| formula | symmetry | system | theory | remark | result |
|---|---|---|---|---|---|
| (001)-oriented marcasite-type NiSe₂ surface | - | 7.3 Å thick film | DFT-LDA | - | density of electronic states g(E) within roughly 0.2 eV on either side of the Fermi level 0.457 states/eV per atom |
| SiP | P3̄m1 | Ge_Si, 1 of 18 replaced | r²SCAN+D3(BJ) | - | lattice parameter a 3.530 Å; c-axis length 7.611 Å; average bond length at the dopant site (4 nearest neighbors) 2.337 Å; per-atom volume change ΔV/V0 0.348 % |
| Pd3In | Pm-3m | (311) surface, 6.0 Å film | r2SCAN meta-GGA | - | calculated VBM–CBM gap 0.0 eV |
| RbCaF₃ | P4/mbm | - | DFT-LDA | - | softest optical mode frequency at q = 0 (negative if unstable) 49.92 1/cm |
| δ-Al₃Ni₂ | - | Li_Ni, 1 of 12 replaced | HISS | - | density of electronic states g(E) within roughly 0.4 eV on either side of the Fermi level 0.212 states/eV per atom |
| H₂MnOCl₂ | Pnma | P_O, doped with 25% phosphorus | GGA-PBEsol | doubtful: the moment doesn't fit the electron count, so bands are partly filled on this k-mesh | total magnetic moment per cell 19.4 Bohr magnetons; maximum local spin moment 4.239 Bohr magnetons |
| Cu₄CoSnSiS₇ | P1 | - | GGA-PBEsol | not the ground state | mean atomic volume 18 A^3/atom |
| TaPt₂Si₃ | - | (010)-oriented slab, approximately 9 Å thick, indexed in the ordered unit cell, with V on the outermost Ta sites | HSE06 hybrid DFT | - | density of electronic states g(E) within roughly 0.2 eV on either side of the Fermi level 0.244 states/eV per atom |
| IrCoGe2 | Fm-3m | (110) surface, 8.5 Å film | r2SCAN meta-GGA | - | surface energy γ 0.8 J/m² |
| Ba₄Ga | I4/m | - | SCAN+rVV10 | - | density of electronic states g(E) within roughly 0.2 eV on either side of the Fermi level 0.860 states/eV per atom |
| (010)-oriented YC surface | C2/m | 8.7 Å thick film | GGA-PBEsol | - | surface energy γ 1.6 J/m² |
| Zr4N5 | C2/m | (001) surface, 6.8 Å film | GGA-PBEsol | - | density of electronic states g(E) within roughly 0.2 eV on either side of the Fermi level 0.247 states/eV per atom |
| MgTaRh2 | I4/mmm | (100) surface, 8.4 Å film | vdW-DF3-opt2 | - | work function 4.6 eV |
| HfZrVS₆ | - | Cr_V in a sheet, 1 of 4 replaced | GGA-PBEsol | - | work function 5.9 eV |
| NaICl2 | R-3m | neutral I-on-Na antisite, 28-atom cell | SCAN+rVV10 | - | calculated largest Eg near the Fermi energy 1.187 eV; calculated E_LUMO − E_HOMO 0.191 eV |
| Co₁₁Pb₅ | Pm3̄m | - | r2SCAN meta-GGA | - | total magnetic moment per atom 1.1 μB/atom |
| Mg₄Au₅Al | P4/mmm | neutral Bᵢ, 40-atom simulation cell, with respect to the elemental phases | PET-OMat-S (machine-learned potential) | doubtful | E_form 2.0 eV |
| La₅Se₄S | I4/mmm | - | HSE06 hybrid DFT | - | calculated VBM–CBM gap 0.0 eV |
| Hg₃Zn₂S₅ | Cm | neutral Hg_Zn (site 1 of 2), 30-atom simulation cell, with respect to the elemental phases | MACE-MPA-0 (machine-learned potential) | - | E_form 1.2 eV |
| BaPdO₃ | P6₃mc | - | vdW-DF-cx | - | CBM effective mass 1.57 m_e |
| (001)-oriented LaRhGe surface | C2/m | 20.7 Å thick film | r²SCAN+SOC | - | work function 2.6 eV |
| HfZr₃Fe₄Cu₂ | P1 | - | PET-OMat-S (machine-learned potential) | - | mean atomic volume 16 A^3/atom |
| TaMoSe₂Te₂ | P3m1 | neutral V_Mo (next to 6 Te), 36-atom simulation cell, with respect to the elemental phases | rVV10 | - | E_form 2.9 eV |
| CrRuIr6 | P4/mmm | - | GGA-PBEsol | - | density of electronic states g(E) within roughly 0.4 eV on either side of the Fermi level 0.941 states/eV per atom; spin polarization around the Fermi energy 3.53 %; maximum local spin moment 1.208 Bohr magnetons |